Computed values

compound & space group & system & functional & remark & result & measured \\
\hline
WAl2 & #181 & (10-10) face, 2 Al termination above Al & r2SCAN & - & vacuum work function 4.03 eV & - \\
CaMg5As4 & #164 & (10-10) face, a half-occupied layer of CaMg termination above Mg2As2, from the bulk band edges & r2SCAN & - & ionization potential (IP) 3.44 eV & - \\
zinc-blende indium monophosphide & - & interstitial Mg diffusion, charge state +2 & CCSD(T) embedded in RPA+ & The region's orbitals weren't clearly set apart from the rest in both structures, so the two regions may not be alike & energy barrier for migration in three dimensions 0.98 eV & - \\
Ba2Cu2HfSe5 & #12 & (31-1) face, Cu termination above Ba & r2SCAN+rVV10 & - & mean of the two principal surface stresses (tension positive) 0.5 N/m & - \\
monoclinic gallium sesquioxide & - & C_{O}-C_{O} & HSE06 & C_O–C_O(+4) may not be converged; the host may rearrange around C_O–C_O(+4) & M_tot (q = +4) 0 μB & - \\
ordered Sr0.75Ca0.25O & #65 & v_{O} defect, Wyckoff site 4i, x = 0, y = 0.26, z = 0 & r2SCAN with HSE06 band edges & further charges may be stable & unpaired-electron count n_unp at a net charge of +2 0.00; unpaired-electron count n_unp at a net charge of +1 1; unpaired-electron count n_unp at a net charge of 0 0.00 & - \\
NiPS & #198 & (110) face, S termination above Ni2PS & r2SCAN & - & mean of the two principal surface stresses (tension positive) 1.2 N/m & - \\
Rh2O3(II)-type diiron trioxide & - & (100) face, O termination above Fe & r2SCAN+U & - & surface energy per unit area 1.16 J m⁻² & Fe2O3 (R-3c): mean surface energy = 1.357 J/m² \\